Computed values

InAlP2 (P-4m2) with Mg on 12.5% of the Al sites (1.4×10²¹ cm⁻³), ordered alloy, periodic array of neutral dopants, at the undoped r2SCAN lattice, site symmetry -42m | DFT (r2SCAN) (remark: not checked against measurements) | average first-shell distance around magnesium: 2.507 Å | distance of Mg from the ideal lattice position: 0.00 Å | avg. NN bond length of the replaced host atom (undoped): 2.389 Å